Simulation summary

* methylated amorphous SiO2 (a model of SiOCH), with 2.8 Si-CH3 and 1.4 OH per nm², tricarbonyl(trimethylenemethane)ruthenium adsorbed on a full inhibitor layer of tris(dimethylamino)(methyl)silane (bound by SiMe(NMe2)3 + H* → SiC5H15N2* + C2H7N; 0.7 per nm²), 1.45 nm² cell, gas at 10 Pa: transition-state theory on HSE06-D3(BJ)//r2SCAN+rVV10 (remark: not checked against measurements; one patch of a glass that a learned potential made; the slab may have a lower form; with estimated vibrations) log10 of the equilibrium fractional coverage by the intact molecule at 250 °C, ignoring reactions -8.4